First-principles data

compound & symmetry & theory & result \\
\hline
InLa$_{7}$ & Fm$\bar{3}$m & r2SCAN & imaginary part of the interband dielectric function at 3 eV 8.9; imaginary part of the interband dielectric function at 5 eV 5.6 \\
Pb$_{2}$Mg$_{2}$Ba & P4/nmm & r2SCAN & imaginary part of the interband dielectric function at 3 eV 17; imaginary part of the interband dielectric function at 5 eV 4.4 \\
VSc$_{2}$B$_{6}$ & P6/mmm & r2SCAN & imaginary part of the interband dielectric function at 0.5 eV 15; imaginary part of the interband dielectric function at 0.75 eV 12; imaginary part of the interband dielectric function at 1 eV 20; imaginary part of the interband dielectric function at 1.25 eV 22; imaginary part of the interband dielectric function at 1.5 eV 22; imaginary part of the interband dielectric function at 2 eV 18 \\
Ru$_{2}$YB$_{2}$ & Fddd & r2SCAN & imaginary part of the interband dielectric function at 0.5 eV 34; imaginary part of the interband dielectric function at 0.75 eV 23; imaginary part of the interband dielectric function at 1 eV 20; imaginary part of the interband dielectric function at 1.25 eV 23; imaginary part of the interband dielectric function at 1.5 eV 23; imaginary part of the interband dielectric function at 2 eV 21 \\